First-principles data

| Crystal | Symmetry | Case | Theory | True tensile stress at 15% strain [GPa] | True tensile stress at 16.2% strain [GPa] | True tensile stress at 17.5% strain [GPa] |
|---|---|---|---|---|---|---|
| ZnO | P63mc | wurtzite structure, under a constant hydrostatic pressure of 8 GPa, in tension along [2-1-10], other stresses relaxed, stress and strain counted from the hydrostatic state | RPBE | 12.2 | 12.4 | 12.2 |